Calculated properties

According to SevenNet-0 (machine-learned potential), substitutional P on the O site in strontium gallium tantalate [Fm-3m] (1 of 18 replaced) (remark: doubtful: the cell's symmetry or starting geometry may have kept it from a lower structure) has a substitutional energy of 6.48 eV.
At the DFT (LDA) level, substitutional Au on the Ga site in HfCuGaAl [Pmmm] (1 of 8 replaced) (remark: doubtful: it includes the strain energy of another functional's geometry) shows a substitutional energy of 0.35 eV.
According to BEEF-vdW, substitutional As on the Sb site (next to 1 Ga and 3 In) in In3Ga2AlSb6 [Pm] (1 of 12 replaced) has a substitutional energy of -0.24 eV.
According to r2SCAN+rVV10, Fe substituting for Pd in Ti2Pd2Ni2InAl [P-4m2] (1 in 8) has a substitutional energy of 1.09 eV.